* wurtzite GaN (P63mc), Si on Ga's site next to a vacancy of Ga, charge 0, C1 symmetry, local vibrational mode: the 4th highest of 7: DFT (r2SCAN) (remark: the ground state's spin is unsure; may lie within the host's longitudinal optical band) fractional contribution to the mode's kinetic energy from the larger contributor of 2 nitrogen atoms 1.80 Å from the defect's silicon 0.23, fractional contribution of the defect's silicon atom to the kinetic energy of the mode 0.17, KE(N)/KE(mode) for N at 1.80 Å from defect Si (lower ratio of 2 such atoms) 0.16, fraction of the mode's kinetic energy on a nearby N atom (larger contribution of 2 such atoms) 0.03, modal KE fraction (nearby N, lower value of 2) 0.03